Calculated properties

At the WC level, Y3NiZn2Al3 (P-62m) shows an electronic density of states near the Fermi level (within about 0.2 eV) of 0.696 states/eV per atom.
At the r2SCAN level, PtAl4Sn (P4/mmm) shows an electronic density of states near the Fermi level (within about 0.2 eV) of 0.221 states/eV per atom.
At the r2SCAN+SOC level, L12 Pt3Ag (Pm-3m) (remark: doubtful) shows an electronic density of states near the Fermi level (within about 0.2 eV) of 0.938 states/eV per atom.
At the MS2 level, AuPbSb (F-43m) shows an electronic density of states near the Fermi level (within about 0.2 eV) of 0.301 states/eV per atom and an average electron speed at the Fermi level of 7.159 10⁵ m/s.
At the PBEsol level, InGeBi (Cm) shows an electronic density of states near the Fermi level (within about 0.2 eV) of 0.444 states/eV per atom, a G_Hill of 16.87 GPa, a Hill Young's modulus EH of 45.61 GPa, a Hill-averaged Poisson ratio of 0.352, a polycrystalline longitudinal sound velocity of 2.938 km/s and a shear sound speed (polycrystalline) of 1.404 km/s.
According to WC, B20 CrGe (P213) (-3% biaxial strain in the (001) plane) has an electronic density of states near the Fermi level (within about 0.2 eV) of 0.927 states/eV per atom, a near-EF spin polarization of 27.82 % and a maximum spin magnetic moment on a single atom of 0.641 μB.
According to AM05, La2Rh4FeBi3 (P-4m2) (remark: not the ground state) has an electronic density of states near the Fermi level (within about 0.2 eV) of 0.776 states/eV per atom, a near-EF spin polarization of -18.38 % and a maximum spin magnetic moment on a single atom of 2.925 μB.
At the PBEsol level, In3AlAs4 (R-3m) (on the lattice of In3AlP4) (remark: doubtful) shows an electronic density of states near the Fermi level (within about 0.2 eV) of 0.430 states/eV per atom.
At the optB86b-vdW level, Hg4AgAl3 (P4/mmm) shows an electronic density of states near the Fermi level (within about 0.2 eV) of 0.366 states/eV per atom.
According to vdW-DF2, La3Mn2N3P2 (I4/mmm) has an electronic density of states near the Fermi level (within about 0.2 eV) of 0.273 states/eV per atom, a near-EF spin polarization of -8.51 % and a maximum spin magnetic moment on a single atom of 1.668 μB.
At the mBEEF level, MnPtNi4 (Cmmm) shows an electronic density of states near the Fermi level (within about 0.2 eV) of 0.624 states/eV per atom, a near-EF spin polarization of -41.47 % and a maximum spin magnetic moment on a single atom of 3.810 μB.
According to r2SCAN, Pt2CoNiAl6 (Pm) has an electronic density of states near the Fermi level (within about 0.2 eV) of 0.301 states/eV per atom.